{"formula": "α-cristobalite SiO2(101) with 4.9 single silanols per nm²", "case": "band of the Si-O stretch of O bonded to Hf and Si (mixed with the Hf-O stretch of O bonded to Hf and Si; one mode per cell) at the reacting site after the step O-HfBr3* + H2S → O-HfBr2(SH)* + HBr (earlier: HfBr4 binds at O-H and loses Br as HBr), 1.6 nm² cell", "xc": "rev-vdW-DF2", "remark": "such values missed their lab check in r2SCAN+rVV10; the product may have lower forms", "ω_harm [cm-1]": 993}
{"formula": "clean Mo(110)", "case": "band of the symmetric C-H stretch of CH3 bonded to Al (one mode per cell) at the reacting site after the step AlMe3 → AlMe2* + Me*, A_cell = 1.1 nm²", "xc": "r²SCAN+rVV10", "remark": "such values missed their lab check in r2SCAN+rVV10; the product may have lower forms", "ω_harm [cm-1]": 2998, "fundamental frequency in the Morse oscillator model [cm-1]": 2869, "vibrational wavenumber in the harmonic approximation with hydrogen exchanged for deuterium [cm-1]": 2150}
{"formula": "β-Si3N4(0001) functionalized with NH2 at 6.0/nm² and NH at 6.0/nm²", "case": "band of the antisymmetric N-H stretch of NH2 bonded to Si (one mode per cell) at the reacting site after the step N-H* + Hf(NEtMe)4 → N-Hf(NEtMe)3* + HNEtMe, A_cell = 1.5 nm²", "xc": "DFT (PBEsol)", "remark": "such values missed their lab check in r2SCAN+rVV10; the product may have lower forms", "ω_harm [cm-1]": 3484}
{"formula": "amorphous InGaZnO4 with 6.9 OH per nm²", "case": "band of the Ga-O stretch of OH bonded to Ga (mixed with the bend of OH bonded to two Zn; the lower in wavenumber of 2 such; 2 modes per cell) at the reacting site before the step O-H* + MoO2Cl2 → O-MoO2Cl* + HCl, 1.2 nm² cell", "xc": "rev-vdW-DF2", "remark": "such values missed their lab check in r2SCAN+rVV10; one small patch, and a learned potential made the glass", "harmonic band position averaged over modes with intensities as weights [cm-1]": 630}
{"formula": "Cu2O", "sg": "No. 224", "case": "Cl_{O}–H_{i}, charge 0, C1 symmetry, local vibrational mode: the highest of 3, mainly a stretch of Cu-H", "xc": "r2SCAN meta-GGA", "remark": "the structure may be metastable in r2SCAN; may depend on the cell's size and k-points", "harmonic vibrational wavenumber [cm-1]": 1559, "harmonic frequency with the defect's H replaced by D [cm-1]": 1110}
{"formula": "α-Ge", "case": "B_{Ge}–S_{Ge}, at the measured lattice, charge +1, C3v symmetry, local vibrational mode: the highest of 2, 2-fold degenerate", "xc": "r2SCAN meta-GGA", "harmonic vibrational wavenumber [cm-1]": 612, "harmonic vibrational frequency (64-site supercell, single k-point) [cm-1]": 622, "harmonic wavenumber ν̃ after ¹¹B → ¹⁰B isotope substitution of the defect boron atom [cm-1]": 639}
{"formula": "clean Si(100)-p(2×2) with buckled dimers", "case": "band of the antisymmetric Si-C stretch of CH3 bonded to Si (mixed with the rock of CH3 bonded to Si; 2 modes per cell) at the reacting site after the step SiMe3(NMe2) → SiMe3* + NMe2*, A_cell = 1.2 nm²", "xc": "DFT (PBEsol)", "remark": "the product may have lower forms", "harmonic band position averaged over modes with intensities as weights [cm-1]": 671}
{"formula": "cubic Y2O3", "sg": "Ia-3", "case": "interstitial O next to interstitial O, charge 0, C1 symmetry, local vibrational mode: the highest of 2, mainly a stretch of O-O", "xc": "RPBE at r²SCAN's lattice", "remark": "its lab check passed, but had no case like this", "harmonic vibrational wavenumber [cm-1]": 899}
{"formula": "hydroxyl-covered monoclinic HfO2(001) with 7.6 bridged OH groups per nm²", "case": "band of the skeletal bend at Si bonded to three C and O (mixed with the rock of CH3 bonded to Si; one mode per cell) at the reacting site after the step O-H* + SiMe3(NMe2) → O-SiMe3* + HNMe2, A_cell = 1.1 nm²", "xc": "rev-vdW-DF2", "remark": "such values missed their lab check in r2SCAN+rVV10; the product may have lower forms; less sure, as it couples to atoms that were held", "ω_harm [cm-1]": 301}
{"formula": "NH2/H-terminated GaN(10-10) (one NH2 on each surface Ga, one H on each surface N)", "case": "band of the Ga-N stretch of NH2 bonded to Ga (mixed with the antisymmetric Ga-N stretch of NH bonded to three Ga; 6 modes per cell), A_cell = 1.0 nm²", "xc": "DFT (PBEsol)", "harmonic band position averaged over modes with intensities as weights [cm-1]": 596}
{"formula": "p(2×2)-O on Ru(0001) at a quarter monolayer in hcp hollows", "case": "band of the skeletal bend at N bonded to two C, Hf and Ru (one mode per cell) at the reacting site after the step Hf(NMe2)4 → Hf(NMe2)3* + NMe2*, A_cell = 1.0 nm²", "xc": "DFT (PBEsol)", "remark": "such values missed their lab check in r2SCAN+rVV10; the product may have lower forms", "ω_harm [cm-1]": 431}
{"formula": "hydroxylated α-Al2O3(0001) (15.3 bridging OH/nm²)", "case": "band of the C-C stretch of CH bonded to two C (mixed with the antisymmetric deformation of CH3 bonded to C; bend of CH bonded to two C; the lower in wavenumber of 2 such; one mode per cell) at the reacting site after the step O-H* + Hf(MeCp)2Me(OMe) → O-Hf(MeCp)2(OMe)* + CH4, A_cell = 1.4 nm²", "xc": "rev-vdW-DF2", "remark": "such values missed their lab check in r2SCAN+rVV10; the product may have lower forms", "ω_harm [cm-1]": 1414}
{"formula": "zinc-blende GaAs", "sg": "F-43m", "case": "Mg on Ga's site next to S on As's site, charge 0, C3v symmetry, local vibrational mode: the 2nd highest of 2, 2-fold degenerate", "xc": "r2SCAN meta-GGA", "harmonic vibrational wavenumber [cm-1]": 324, "harmonic vibrational frequency (64-site supercell, single k-point) [cm-1]": 329, "harmonic wavenumber ν̃ of the ²⁶Mg-labelled defect (²⁶Mg replacing ²⁴Mg) [cm-1]": 315}
{"formula": "clean Rh(111)", "case": "band of the skeletal bend at CH bonded to two C and Ru (mixed with the antisymmetric Ru-C stretch of CH bonded to two C and Ru; the lower in wavenumber of 2 such; 2 modes per cell) at the reacting site after the step RuCp2 → Ru(C5H5)* + C5H5*, A_cell = 1.0 nm²", "xc": "rev-vdW-DF2", "remark": "such values missed their lab check in r2SCAN+rVV10; the product may have lower forms", "harmonic band position averaged over modes with intensities as weights [cm-1]": 555}
{"formula": "hydroxyl-covered monoclinic ZrO2(-111) with 4.5 bridged OH groups per nm²", "case": "band of the bend of OH bonded to Hf and two Zr (the lower in wavenumber of 2 such; one mode per cell) at the reacting site before the step O-HfCl3* + H2O → O-HfCl2(OH)* + HCl (earlier: HfCl4 binds at O-H and loses Cl as HCl), A_cell = 1.3 nm²", "xc": "DFT (PBEsol)", "remark": "such values missed their lab check in r2SCAN+rVV10", "ω_harm [cm-1]": 619}
{"formula": "clean Ir(111)", "case": "band of the skeletal bend at C bonded to three C and Pt (mixed with the skeletal bend at Ir bonded to C and 9 Ir; skeletal bend at CH bonded to two C, Ir and Pt; the highest in wavenumber of 3 such; one mode per cell) at the reacting site after the step Pt(MeCp)Me3 → C9H15Pt* + H* (Pt(MeCp)Me3 dissociates at a C-H bond of the ring's methyl), A_cell = 1.0 nm²", "xc": "r²SCAN+rVV10", "remark": "such values missed their lab check in r2SCAN+rVV10; the product may have lower forms", "ω_harm [cm-1]": 644, "vibrational wavenumber in the harmonic approximation with hydrogen exchanged for deuterium [cm-1]": 603}